Within r2SCAN+rVV10, the band of the symmetric C-H stretch of CH3 bonded to N (one mode per cell) at the reacting site after the step NMe2* → MeN=CH2* + H* (earlier: NMe2 is adsorbed alone) on uncovered (110) face of molybdenum (1.1 nm² cell) (remark: not checked against measurements; the product may have lower forms) is found to have an infrared intensity (per cell, field normal to the surface) of 21 km/mol. Within DFT (PBEsol), amorphous W36Si54C10 (melt-quenched) (remark: a learned potential made the glass) is found to have a density of 9.68 g/cm³. A Zr atom (in Cl2Zr; bonded to 2 Cl, and to 3 O of the surface) of the adsorbed product of the step O-H* + O-ZrCl3* → (O)2ZrCl2* + HCl (earlier: ZrCl4 binds at O-H and loses Cl as HCl) on hydroxylated α-Al2O3(0001), with 15.3 bridging OH per nm² (coverage 0.73 per nm²) was studied in r2SCAN ΔSCF on r2SCAN+rVV10 geometries (remark: not checked against measurements; the product may have lower forms; less sure for a transition metal in a compound), where its core-level Zr 3d5/2 binding-energy shift (relative to Zr bonded to 4 Cl in gaseous ZrCl4) equals -3.42 eV, its initial-state part of the Zr 3d5/2 shift (relative to Zr bonded to 4 Cl in gaseous ZrCl4) equals -2.66 eV and its final-state (screening) part of the Zr 3d5/2 shift (relative to Zr bonded to 4 Cl in gaseous ZrCl4) equals -0.76 eV. Within r2SCAN meta-GGA, interstitial H paired with S at a substitutional site (H$_{i}$–S$_{C}$) in carbon (C) [Fd$\bar{3}$m] (charge -1, Cs symmetry, local vibrational mode: the 2nd highest of 3, a bend or wag of H across its bond to S) is found to have a harmonic wavenumber of 2004 cm-1 and a harmonic wavenumber (D in place of the defect's H) of 1472 cm-1. The ligand transfer F* + CH3COCl → Cl* + CH3COF, which hands Cl to a top Li atom (originally bonded to 5 F) on LiF(100) (1.18 nm² cell) was studied in r2SCAN+rVV10 (remark: the saddle may be that of another motion), where its Bader charge of the reacting Li atom at the transition state equals 0.91 e, its Bader charge of the reacting F atom at the transition state equals -0.69 e, its Bader charge of the reacting C atom at the transition state equals 1.56 e and its Bader charge of the reacting Cl atom at the transition state equals -0.77 e. Within r2SCAN with semicore states, an O atom (bonded to 3 In at 2.03 to 2.24 Å) in amorphous In-Ga-Zn oxide (In:Ga:Zn = 5:1:6) (defect-free, quenched sample 6) (remark: such values missed their lab check; a learned potential made the glass) is found to have a quadrupole coupling C_Q of ¹⁷O of 4.59 MHz. F at the coincidence heterointerface of Cu(111) on Si-terminated 3C-SiC(111) (substituting on the most open Cu site, one solute atom per 0.72 nm², matched at 13:9 surface cells, rotated by 13.9°, SiC strained by -1.4% and -1.4%) was studied in r2SCAN meta-GGA (remark: not checked against measurements; an idealized interface, with no sites tried inside the SiC; the solute relaxes over 1 Å off that site), where its segregation energy from a substitutional site in bulk Cu (negative if bound) equals -1.90 eV. gaseous disilazane was studied in binary-encounter-Bethe (BEB) theory on G0W0 levels//ωB97X-D3(BJ) (remark: not checked against measurements), where its total electron-impact ionization cross section at 12 eV equals 0.236 Å², its total electron-impact ionization cross section at 15 eV equals 1.58 Å², its total electron-impact ionization cross section at 20 eV equals 4.41 Å², its total electron-impact ionization cross section at 30 eV equals 8.25 Å², its total electron-impact ionization cross section at 50 eV equals 10.9 Å² and its total electron-impact ionization cross section at 70 eV equals 11.1 Å².